First-principles data

HSE06@PBE run on Sn₃S₂Se₄ (R3), under 1 GPa pressure finished: calculated Eg = 1.1 eV
HSE06@PBE run on Li6TeO6 (R-3), +3.6% biaxial strain in the (0001) plane, other dimensions held finished: calculated Eg = 4.5 eV
revPBE run on B19 TiPd, uniaxial strain ε = +4.5% along [010] finished: calculated Eg = 0.0 eV
DFT-LDA run on NaLiY2Se4 (Cm), on the lattice of NaLiY2S4 finished: calculated Eg = 0.8 eV
HSE06@PBE run on 2H-SiGe finished: calculated Eg = 1.0 eV; vs experimental value: Si0.5Ge0.5 (alloy, amorphous): optical gap 1.43 eV (film, hydrogenated a-Si,Ge:H, about 50 at.% Ge, magnetron sputtered, Tauc plot)
HSE06@PBE run on orthorhombic tridymite (silica) (C222₁), (001) in-plane biaxial strain of +1.2% finished: calculated Eg = 7.3 eV; vs experimental value: unstrained SiO2 (phase not stated): band gap 9.2 eV
DFT-LDA run on monoclinic strontium carbide, uniaxial strain ε = -3% along [001] finished: calculated Eg = 1.9 eV
rVV10 run on BaSnO₂ (P4mm) (remark: doubtful) finished: calculated Eg = 1.0 eV